Calculated properties

| Crystal | Space group | Functional | net magnetic moment μ [μ_B/atom] |
|---|---|---|---|
| Fe<sub>4</sub>Ca<sub>3</sub>Ge<sub>4</sub> | I-42m, no. 121 | PBE | 0.00 |
| Co<sub>3</sub>LaB<sub>4</sub>O<sub>12</sub> | C2, no. 5 | r2SCAN | 0.20 |